Simulation summary

[ωB97M-V with measured sublimation enthalpies and rev-vdW-DF2's formation energy of the solid] reaction TiI4(g) + 1/2 Si2Cl6(g) + 7/2 H2(g) → TiSi(s) + 3 HCl(g) + 4 HI(g) (remark: this method missed its lab check): change in enthalpy on reaction, ΔH, at 298 K = 3.67 eV
[CCSD(T) with measured sublimation enthalpies and rev-vdW-DF2's formation energy of the solid] the reaction WCl5(g) + 9/2 SiH3CH3(g) → WSi2(s) + 5/2 SiCl2(g) + 27/4 H2(g) + 9/2 CH3(g): change in enthalpy on reaction, ΔH, at 298 K = 7.66 eV
[ωB97M-V with measured sublimation enthalpies] reaction Mo(N(CH3)2)4(g) + 24/13 SiH4(g) → Mo(s) + 24/13 SiH3N(CH3)2(g) + 24/13 HN(CH3)2(g) + 4/13 C2H6(g) + 2/13 N2(g) (remark: this method missed its lab check): change in enthalpy on reaction, ΔH, at 298 K = -3.27 eV
[CCSD(T) with measured sublimation enthalpies] reaction 1/4 [CuCl]4(g) + 1/2 H2(g) → Cu(s) + HCl(g): change in enthalpy on reaction, ΔH, at 298 K = 0.22 eV
[ωB97M-V with measured sublimation enthalpies] reaction Co(iPr-amd)2(g) + 24 N2O(g) → Co(s) + 12 CO2(g) + 4 HCN(g) + 15 H2(g) + 24 N2(g), iPr-amd: N,N'-diisopropylacetamidinate (remark: this method missed its lab check): change in enthalpy on reaction, ΔH, at 298 K = -62.58 eV
[CCSD(T) with measured sublimation enthalpies and rev-vdW-DF2's formation energy of the solid] the reaction Nb(CH3O)5(g) + 2 SiH2I2(g) → NbSi2(s) + 5 HCHO(g) + 5/2 H2(g) + 4 HI(g): change in enthalpy on reaction, ΔH, at 298 K = 8.02 eV
[CCSD(T) with measured sublimation enthalpies and rev-vdW-DF2's formation energy of the solid] reaction NiCp2(g) + 3 SiH2I2(g) → NiSi2(s) + CpH(g) + 5/2 C2H4(g) + SiI2(g) + 2 I2(g): change in enthalpy on reaction, ΔH, at 298 K = 2.61 eV
[CCSD(T) with measured sublimation enthalpies] the reaction Pt(PF3)4(g) + 2 O2(g) → Pt(s) + 4 POF3(g): change in enthalpy on reaction, ΔH, at 298 K = -10.74 eV
[ωB97M(2) with measured sublimation enthalpies] the reaction Ru(PhEt)(chd)(g) → Ru(s) + PhEt(g) + chd(g), PhEt: ethylbenzene, chd: 1,3-cyclohexadiene (remark: the same calculation in ωB97M-V missed its lab check): change in enthalpy on reaction, ΔH, at 298 K = -0.14 eV
[ωB97M(2) with measured sublimation enthalpies] reaction Ni(acac)2(g) + CH3CH(CH3)OH(g) → Ni(s) + 2 Hacac(g) + CH3C(CH3)O(g), Hacac: acetylacetone (enol), acac: acetylacetonate (remark: the same calculation in ωB97M-V missed its lab check): change in enthalpy on reaction, ΔH, at 298 K = 0.70 eV
[ωB97M-V with measured sublimation enthalpies and rev-vdW-DF2's formation energy of the solid] the reaction ScCp3(g) + 1/2 Si3H8(g) → ScSi(s) + 1/2 cyclo[CH(SiH3)CHCHCHCH](g) + 5/2 CpH(g) (remark: this method missed its lab check): change in enthalpy on reaction, ΔH, at 298 K = 1.27 eV
[CCSD(T) with measured sublimation enthalpies] reaction WBr₅(g) + 5/4 CH₃OH(g) → W(s) + 5/4 CO(g) + 5 HBr(g): change in enthalpy on reaction, ΔH, at 298 K = 1.38 eV
[CCSD(T) with measured sublimation enthalpies and rev-vdW-DF2's formation energy of the solid] reaction Sc(Me-amd)Cp2(g) + Al(N(CH3)2)3(g) → ScAl(s) + 15/2 C2H2(g) + 5 HCN(g) + 17/2 H2(g), Me-amd: N,N'-dimethylacetamidinate: change in enthalpy on reaction, ΔH, at 298 K = 26.97 eV
[ωB97M-V with measured sublimation enthalpies] the reaction Rh(CH2CHCH2)(CO)2(g) + 4 O2(g) → Rh(s) + 5 CO2(g) + 5/2 H2(g) (remark: this method missed its lab check): change in enthalpy on reaction, ΔH, at 298 K = -18.29 eV
[ωB97M(2) with measured sublimation enthalpies and rev-vdW-DF2's formation energy of the solid] reaction 2 RuCl4(g) + 11 AlH(CH3)2(g) → Ru2Al3(s) + 8 AlH(CH3)Cl(g) + 3/2 H2(g) + 14 CH3(g) (remark: the same calculation in ωB97M-V missed its lab check): change in enthalpy on reaction, ΔH, at 298 K = 5.45 eV
[ωB97M(2) with measured sublimation enthalpies] reaction Ir(MeCp)(chd)(g) + 27/2 O2(g) → Ir(s) + 12 CO2(g) + 9/2 H2(g) + 3 H2O(g), chd: 1,3-cyclohexadiene (remark: the same calculation in ωB97M-V missed its lab check): change in enthalpy on reaction, ΔH, at 298 K = -56.91 eV